First-principles data

B2GP-PLYP-D3(BJ)//ωB97X-D3(BJ) run on I⁺ fragment ion production via e⁻ + CuI2 → CuI + I⁺ + 2e⁻ in the gas phase (remark: not checked against measurements; the double hybrid and the other functionals disagree) finished: thermochemical threshold Eth(0 K) = 10.97 eV
DFT-LDA run on w-AlN with 6.25% O on the anion sublattice and 2.08% compensating vacancies on the cation sublattice, (0001) film at +3% biaxial strain, Al47N45O3 cell (remark: not checked against measurements) finished: longitudinal acoustic velocity along c (open circuit) = 9.93 km/s
DFT (PBEsol) run on LaAlO3 perovskite, (001) film at -1% biaxial strain, space group I4/mcm, pseudocubic axes a ≤ b (remark: the same calculation in PBEsol on the r2SCAN+rVV10 structure missed its lab check) finished: electronic dielectric constant along a = 4.72, optical dielectric constant along the b axis = 4.72, ε∞ along c = 4.89
transition-state theory on ωB97M-V//r²SCAN+rVV10 run on Si(100)-2×1:Cl, with a single Cl on every dimer atom, reaction PH3 → PH2* + H* (opening one of the surface's Si-Si bonds), 1.18 nm² cell, gas at 10 Pa (remark: r2SCAN+rVV10 missed its lab check on sticking probabilities; the product can fall back, so it assumes a further step that takes 1 s; with estimated vibrations) finished: log10(net TOF / s⁻¹) at 150 °C, without competing reactions = -21.9, log10(net TOF / s⁻¹) at 250 °C, without competing reactions = -17.6, log10(net TOF / s⁻¹) at 350 °C, without competing reactions = -15.8, log10(net TOF / s⁻¹) at 450 °C, without competing reactions = -15.4
ωB97X-D3(BJ) run on transition state of the gas-phase abstraction TaH3Cp2 + H → TaH2Cp2 + H2, doublet path finished: imaginary frequency ν‡ (absolute value) = 251 cm-1, net Hirshfeld charge on the first reactant moiety = 0.00 e, summed atomic spin populations Σρ_spin of the reactant 1 fragment = 0.14
r2SCAN meta-GGA run on one N atom replacing one O atom in amorphous In-Ga-Zn oxide (In:Ga:Zn atomic ratio 1:1:4), charge -1, as a nitride ion, with N bonded to Zn at 1.88 Å, Zn at 1.97 Å, In at 2.15 Å, In at 2.21 Å (remark: a learned potential made the glass) finished: largest harmonic vibrational wavenumber with only the defect atoms free to move = 588 cm-1, net charge on that N (Bader partitioning) = -1.52 e
ωB97X-D3(BJ) run on gaseous PbF4, name: lead tetrafluoride finished: ZPE = 0.192 eV, smallest harmonic wavenumber = 108 cm-1, harmonic wavenumber of the highest-frequency mode = 614 cm-1
optB88-vdW//r²SCAN+rVV10 run on TiN(111), with a full layer of O in the places of the next N, and H on one O in three, acetylacetone (enol) adsorbed, 0.93 nm² cell (remark: not checked against measurements) finished: molecular adsorption energy, E(surface + molecule) − E(surface) − E(molecule) = -1.15 eV
r²SCAN+rVV10 run on isolated slab with 5 metal-atom layers built from bulk P21/c ZrO2 in the (111) orientation, with 4 × (O replaced by 2 F) on each face per 49 Å² cell (remark: not checked against measurements) finished: mean bond length of surface oxygen with 3 cation neighbours = 2.07 Å, mean QTAIM charge of surface O with 3 nearest-neighbour cations = -1.28 e, mean bond length of surface oxygen with 4 cation neighbours = 2.23 Å, mean QTAIM charge of surface O with 4 nearest-neighbour cations = -1.35 e
rev-vdW-DF2 run on cyclo[CCHCHCHCHCH] adsorbed on the mixed Ru/Si-terminated (110) surface of CsCl-type RuSi (remark: this method missed its lab check) finished: energy of formation from CH4(g) and H2(g) = 6.20 eV
ωB97M-V/SMD//B3LYP-D4 run on the aqueous cleavage of the Sb-O bond of Sb(OH)2-OSb(OH)2 (a cluster model of the native oxide of a III-V compound of Sb) by HF, 3 further explicit waters, etchant at 1 mol/L, associative path (remark: this method missed its lab check; the change with temperature is unreliable) finished: Gibbs free energy barrier at 80 °C (largest rise from the reactants or any preceding minimum, including off-path minima) = 50.4 kJ/mol, decadic logarithm of the Eyring–Polanyi rate per bond in s⁻¹ at 80 °C with etchant at 1 mol dm⁻³ = 5.4
HSE06 on r²SCAN geometries run on low-density amorphous InGaZnO4 (5.53 g/cm³), O atom (bonded to 1 In, 1 Ga and 1 Zn; 3.14 Å from the defect) at an O vacancy (charge +2; the missing O was bonded to 3 In and 1 Ga; nearest metals In at 1.7 Å, Ga at 2.5 Å, In at 2.5 Å, In at 2.6 Å and Zn at 3.0 Å) (remark: such values missed their lab check; a learned potential made the glass; includes a lasting rearrangement of the glass) finished: ¹⁷O QCC (C_Q) = -5.17 MHz